Simulation summary

The reaction [C4H9O3P]H* + Ru(EtCp)(dmpd) → [C4H9O3P]Ru(EtCp)* + Hdmpd (Ru(EtCp)(dmpd) = (2,4-dimethylpentadienyl)(ethylcyclopentadienyl)ruthenium) at a full inhibitor layer of butylphosphonic acid (bound by BuPO3H2 → PC4H10O3* + ½ H2; 5.6 per nm²), less one molecule per cell, on bare TiN(100) (1.78 nm² cell, gas at 10 Pa) was studied in transition-state theory on r2SCAN+rVV10 (remark: not checked against measurements; from a constrained structure, not a true saddle; the final products' energy is unknown; with estimated vibrations), where its log10 of the net rate per site in s⁻¹, ignoring competing reactions (150 °C) equals -44.0, its log10 of the net rate per site in s⁻¹, ignoring competing reactions (250 °C) equals -35.9 and its log10 of the net rate per site in s⁻¹, ignoring competing reactions (350 °C) equals -30.3. the gas-phase reaction SiH2Et2 → SiHEt2 + H was studied in a collision-limit estimate on ωB97M-V//PBE0-D3(BJ) (remark: not checked against measurements), where its log10 of an upper bound on the high-pressure rate constant in s⁻¹ (200 °C) equals -26.4, its log10 of an upper bound on the high-pressure rate constant in s⁻¹ (300 °C) equals -18.8 and its log10 of an upper bound on the high-pressure rate constant in s⁻¹ (400 °C) equals -13.5. Within DFT-PBEsol, MoSi2 (I4/mmm) (C11b structure, in shear on (010) along [100], other stresses relaxed) (remark: past the first instability in r2SCAN) is found to have a true shear stress (at 17.5% shear strain) of 29.5 GPa, a true shear stress (at 21% shear strain) of 32.5 GPa, a true shear stress (at 24.5% shear strain) of 34.5 GPa, a true shear stress (at 28% shear strain) of 35.3 GPa, a true shear stress (at 31.5% shear strain) of 34.7 GPa and a true shear stress (at 35% shear strain) of 7.74 GPa. Within rev-vdW-DF2 + harmonic transition-state theory, outward diffusion of H at the Ru(10-10) surface (1.4 H atoms/nm², from its most stable site up to 2.15 Å deep to that on the surface, no tunneling) is found to have a log10 of the rate constant in s⁻¹ (200 °C) of 11.2, a log10 of the rate constant in s⁻¹ (300 °C) of 11.5 and a log10 of the rate constant in s⁻¹ (400 °C) of 11.8. Within HSE06 on r2SCAN geometries, an O atom (bonded to 1 In, 1 Ga and 1 Zn; 3.09 Å from the defect) at an O vacancy holding one H (charge +1; as H on metal; the missing O was bonded to 2 In, 1 Ga and 1 Zn; nearest metals Ga at 1.8 Å, Zn at 2.0 Å, In at 2.5 Å, In at 3.1 Å and In at 3.7 Å) in low-density a-InGaZnO4 (ρ = 5.24 g/cm³) (remark: such values missed their lab check; a learned potential made the glass) is found to have a quadrupole coupling C_Q of ¹⁷O of 5.50 MHz. Within RPBE ΔSCF on r2SCAN+rVV10 geometries, a C atom (bonded to 3 H and C; one of 3 alike) of intact adsorbed tBuNH2 on bare NiAl(110) surface (adsorbate coverage of 1.08 per nm²) (remark: its lab check passed, but had no case like this; the hole is probably overscreened in this small cell) is found to have a core-level C 1s binding energy (from the Fermi level, calibrated to one measured line) of 285.15 eV. Within a collision-limit estimate on ωB97M-V//PBE0-D3(BJ), the gas-phase reaction [PbMe2]2 → 2 PbMe2 (remark: not checked against measurements) is found to have a log10 of an upper bound on the high-pressure rate constant in s⁻¹ (200 °C) of 12.6. Within LAK on r2SCAN geometries, an In atom (bonded to 6 O; 4.00 Å from the defect) at an O vacancy holding one H (charge -1; as H on metal; the missing O was bonded to 1 In and 2 Ga; nearest metals In at 1.6 Å, Ga at 1.7 Å, Ga at 2.0 Å, Zn at 3.4 Å and In at 3.8 Å) in amorphous In-Ga-Zn-O (In:Ga:Zn = 1:2:1) (remark: such values missed their lab check, which had only other elements; a learned potential made the glass; metals trap two of the electrons, and in HSE06 such forms are almost never as stable as charge +1; the sign means little, as η is near 1) is found to have a quadrupole coupling C_Q of ¹¹⁵In of 99 MHz. an isolated pair of neutral Ge and Y atoms (lowest electronic state found, spin-unrestricted) was studied in scalar-relativistic r2SCAN, where its net number of unpaired spins (1.4 Å apart) equals 1, its net number of unpaired spins (1.5 Å apart) equals 1, its net number of unpaired spins (1.6 Å apart) equals 1, its net number of unpaired spins (1.8 Å apart) equals 1, its net number of unpaired spins (2 Å apart) equals 1 and its net number of unpaired spins (2.2 Å apart) equals 1. ligand dissociation AlH2(N(CH3)3)* → AlH2* + N(CH3)3* on the Al/Rh-terminated (110) facet of RhAl was studied in rev-vdW-DF2, where its Al-N distance in the transition state (breaking bond) equals 3.70 Å, its magnitude of the transition state's imaginary frequency (rigid slab) equals 45 cm-1, its net Bader charge on the adsorbate in the transition state equals 0.83 e and its zero-point correction to the forward barrier equals -0.08 eV. Trihydrido(trimethylamine)aluminium adsorbed on amorphous Si3N4 with 4.3×10¹⁴ cm⁻² NH2 and 4.3×10¹⁴ cm⁻² NH (A = 1.16 nm², P = 10 Pa) was studied in transition-state theory on optB88-vdW//r2SCAN+rVV10 (remark: not checked against measurements; one patch of a glass that a learned potential made; the slab has a lower form), where its log10 of the equilibrium fractional coverage by the intact molecule, ignoring reactions (250 °C) equals -3.2. The complex formed by a La substitutional on Hf and an O vacancy defect in monoclinic hafnium oxide (P2_1/c) (charge -2, spin 1/2, on the O site with 3 Hf at a mean 2.08 Å, about C1 symmetry, nucleus: La with 7 O at 2.25 to 3.15 Å, part of the defect, 3.49 Å from the atom with the most spin) was studied in DD-PBE0 on HSE06 geometries, where its net spin on the atom (in its Voronoi cell) equals 0.028 electrons.